Simulation summary

Within HSE, a (101̄1)-oriented alpha-quartz GeO₂ surface (3.4 Å film) is found to have an E_vac − E_CBM of 5.72 eV.